First-principles data

crystal  system  functional  remark  result
Al_Mg-doped MgZnO₂ (Pmc2_1, 3.12% of Mg sites, 6.6×10^20 cm^-3)  ordered alloy, periodic array of neutral dopants, at the undoped r2SCAN lattice, no spin-orbit coupling  DFT (r2SCAN)  not checked against measurements  number of free electrons per dopant atom 1
Ru(0001), with a quarter layer of O in hcp hollows (2×2)  N atom (in C8H20N2Si; bonded to H, C and Si, and to Ru of the surface) of reacted SiH2(NHtBu)2 (split into C8H20N2Si (on O and Ru) and 2 × H (on Ru)), coverage 0.57 per nm²  r²SCAN+rVV10  other products may be lower  interatomic distance between bonded N and H atoms 1.02 Å; interatomic distance between bonded N and C atoms 1.52 Å; interatomic distance between bonded N and Si atoms 1.81 Å; nitrogen–ruthenium bond distance to the surface 2.28 Å; vertical distance above the highest heavy atom of the adsorbate-free surface 1.1 Å
amorphous In-Ga-Zn oxide (In:Ga:Zn = 2:1:3)  Ga atom (bonded to 5 O; 2.70 Å from the defect) at an O vacancy (charge 0; the missing O was bonded to 3 In; nearest metals In at 1.9 Å, In at 2.0 Å, In at 2.6 Å, Ga at 2.7 Å and Ga at 3.2 Å)  DFT (r2SCAN)  not checked against measurements; a learned potential made the glass; with the core hole its sign may differ  ΔEB(Ga 1s, initial state) with respect to the pristine-film Ga average -0.12 eV; ΔEB(Ga 1s, initial state) with respect to the same site in the defect-free cell 0.08 eV
clean InAs(111)B-2×2  reaction Sb(CH3)3(g) → Sb(CH3)2* + CH3* (dissociative adsorption) at two atoms of one trimer (bare As and bare As), 1.92 nm² cell  HSE06-D3(BJ)//r²SCAN+rVV10  not checked against measurements  E_ads before reaction (negative = bound) -0.86 eV; energy of the product at the best site found, relative to the separated reactants -1.08 eV